formula & symmetry & system & method & nearest-neighbour distance d$_{NN}$ of P (neighbour: O), charge +5 [Å] & nearest-neighbour distance d$_{NN}$ of P (neighbour: O), charge +3 [Å] & nearest-neighbour distance d$_{NN}$ of P (neighbour: O), charge -1 [Å] & nearest-neighbour distance d$_{NN}$ of P (neighbour: Pb), charge -3 [Å] \\
\hline
orthorhombic PbZrO$_3$ (lead zirconate) & Pbam & P interstitial defect (P$_{i}$) & DFT-r2SCAN & 1.53 & 1.58 & 1.77 & 2.54 \\